| Compound | Space group | Functional | Result | observed |
|---|---|---|---|---|
| cubic Nb₃Cr₃N | Fd3̄m | DFT (r2SCAN) | calculated density 7.92 g/cm3; energy relative to competing phases 107 meV/atom; cohesive energy 5.28 eV atom⁻¹; density of states at the Fermi energy 0.69 per eV per atom | - |
| PdTe2 | P-3m1 | DFT (r2SCAN) | calculated density 7.99 g/cm3; energy relative to competing phases -54 meV/atom; cohesive energy 3.21 eV atom⁻¹; density of states at the Fermi energy 0.47 per eV per atom | density = 8.3 g/cm³ (Cd(OH)2 (C6) type, single crystal, X-ray density) |
| monoclinic Sr₂PdCu | P2₁/m | DFT (r2SCAN) | calculated density 5.17 g/cm3; energy relative to competing phases 8 meV/atom; cohesive energy 3.25 eV atom⁻¹; density of states at the Fermi energy 0.45 per eV per atom | - |
| Li4Co3Fe(PO4)4 | Pm | r²SCAN+U | calculated density 3.72 g/cm3; energy relative to competing phases 1 meV/atom | - |
| rhombohedral Y₂TiAl₃ | R3̄m | DFT (r2SCAN) | calculated density 4.05 g/cm3; energy relative to competing phases -18 meV/atom; cohesive energy 4.44 eV atom⁻¹; density of states at the Fermi energy 0.30 per eV per atom | - |
| orthorhombic Na₂CoGeO₄ | Pmn2₁ | r²SCAN+U | calculated density 3.77 g/cm3; energy relative to competing phases 28 meV/atom | - |
| trigonal Bi₂NiO₆ | P312 | r²SCAN+U | calculated density 8.16 g/cm3; energy relative to competing phases 92 meV/atom | - |
| tetragonal Os₂Be₂Al | P4/mbm | DFT (r2SCAN) | calculated density 12.77 g/cm3; energy relative to competing phases -19 meV/atom; cohesive energy 5.91 eV atom⁻¹; density of states at the Fermi energy 0.10 per eV per atom | - |
| tetragonal Bi₂IrO₆ | P4₂/mnm | DFT (r2SCAN) | calculated density 9.25 g/cm3; energy relative to competing phases 57 meV/atom; cohesive energy 4.20 eV atom⁻¹; density of states at the Fermi energy 0.17 per eV per atom | - |
| monoclinic FeCo₄Al | C2/m | r²SCAN+rVV10 | calculated density 7.81 g/cm3; energy relative to competing phases 62 meV/atom; cohesive energy 4.96 eV atom⁻¹; density of states at the Fermi energy 0.73 per eV per atom | - |
| MgHgTe2 | R3m | r²SCAN+rVV10 | calculated density 5.86 g/cm3; energy relative to competing phases 11 meV/atom; cohesive energy 2.48 eV atom⁻¹ | - |
| tetragonal V₂B | I4/m | DFT (r2SCAN) | calculated density 5.99 g/cm3; energy relative to competing phases 48 meV/atom; cohesive energy 5.79 eV atom⁻¹; density of states at the Fermi energy 0.61 per eV per atom | - |
| trigonal Fe₇Co₂ | P3̄m1 | DFT (r2SCAN) | calculated density 8.19 g/cm3; energy relative to competing phases 11 meV/atom; cohesive energy 4.79 eV atom⁻¹; density of states at the Fermi energy 0.33 per eV per atom | - |
| rhombohedral Ac₂Zn₂Te | R3̄m | r²SCAN+rVV10 | calculated density 7.82 g/cm3; cohesive energy 3.64 eV atom⁻¹ | - |
| BiCuP2S6 | R-3 | r²SCAN+rVV10 | calculated density 3.94 g/cm3; energy relative to competing phases 17 meV/atom; cohesive energy 3.58 eV atom⁻¹ | - |
| Heusler Co₂MnSn | - | r²SCAN+rVV10 | calculated density 9.28 g/cm3; energy relative to competing phases -42 meV/atom; cohesive energy 4.36 eV atom⁻¹; density of states at the Fermi energy 0.37 per eV per atom | - |
| RaTiO3 | Amm2 | DFT (r2SCAN) | calculated density 7.66 g/cm3; energy relative to competing phases -18 meV/atom; cohesive energy 6.22 eV atom⁻¹ | - |
| monoclinic CuMg₂InSe₄ | Cm | DFT (r2SCAN) | calculated density 4.43 g/cm3; energy relative to competing phases 34 meV/atom; cohesive energy 3.46 eV atom⁻¹ | - |
| Sc2ZrCo | Pnma | DFT-PBEsol | calculated density 5.13 g/cm3; energy relative to competing phases 16 meV/atom; density of states at the Fermi energy 1.17 per eV per atom | - |
| ZrMn2 | P63/mmc | DFT (r2SCAN) | calculated density 6.68 g/cm3; energy relative to competing phases -69 meV/atom; cohesive energy 4.21 eV atom⁻¹; density of states at the Fermi energy 0.49 per eV per atom | - |
| gamma-CuTi-type TiAg | - | DFT (r2SCAN) | calculated density 7.55 g/cm3; energy relative to competing phases -11 meV/atom; cohesive energy 3.83 eV atom⁻¹; density of states at the Fermi energy 0.33 per eV per atom | - |
| rhombohedral ZnScGaO₄ | R3m | DFT (r2SCAN) | calculated density 5.14 g/cm3; energy relative to competing phases 36 meV/atom; cohesive energy 5.40 eV atom⁻¹ | - |
| cubic Ti₃GeO₈ | P4̄3m | DFT (r2SCAN) | calculated density 5.13 g/cm3; energy relative to competing phases 139 meV/atom; cohesive energy 6.20 eV atom⁻¹ | - |
| monoclinic lanthanum phosphate | - | DFT (r2SCAN) | calculated density 5.03 g/cm3; energy relative to competing phases -179 meV/atom; cohesive energy 6.41 eV atom⁻¹ | density = 5.08 g/cm³ (monazite, calculated from cell) |
| orthorhombic La₂NiN | Cmcm | DFT (r2SCAN) | calculated density 7.11 g/cm3; energy relative to competing phases 9 meV/atom; cohesive energy 5.21 eV atom⁻¹; density of states at the Fermi energy 0.50 per eV per atom | - |
| tetragonal Pd₅ZnSe | P4/mmm | DFT (r2SCAN) | calculated density 10.26 g/cm3; energy relative to competing phases -15 meV/atom; cohesive energy 3.84 eV atom⁻¹; density of states at the Fermi energy 0.26 per eV per atom | - |
| orthorhombic Sc₃AlB₄ | Pmmm | DFT (r2SCAN) | calculated density 3.50 g/cm3; energy relative to competing phases 36 meV/atom; cohesive energy 5.80 eV atom⁻¹; density of states at the Fermi energy 0.26 per eV per atom | - |
| rhombohedral Sc₅Hf₃N₈ | R3̄m | DFT (r2SCAN) | calculated density 7.92 g/cm3; energy relative to competing phases -7 meV/atom; cohesive energy 7.00 eV atom⁻¹; density of states at the Fermi energy 0.20 per eV per atom | - |
| wurtzite-stannite copper cadmium germanium sulfide | Pmn2₁ | DFT (r2SCAN) | calculated density 4.62 g/cm3; energy relative to competing phases -4 meV/atom; cohesive energy 3.59 eV atom⁻¹ | density = 4.595 g/cm³ (wurtz-stannite, 300 K, X-ray) |
| monoclinic LuTa₃O₉ | P2₁/m | DFT (r2SCAN) | calculated density 9.07 g/cm3; energy relative to competing phases 5 meV/atom; cohesive energy 7.42 eV atom⁻¹ | - |
| zinc-blende gallium bismuthide | - | r²SCAN+rVV10 | calculated density 7.34 g/cm3; energy relative to competing phases 5 meV/atom; cohesive energy 2.78 eV atom⁻¹; density of states at the Fermi energy 0.051 per eV per atom | - |
| monoclinic BaAu₂Cd₃ | C2/m | DFT (r2SCAN) | calculated density 9.36 g/cm3; energy relative to competing phases 39 meV/atom; cohesive energy 2.47 eV atom⁻¹; density of states at the Fermi energy 0.38 per eV per atom | - |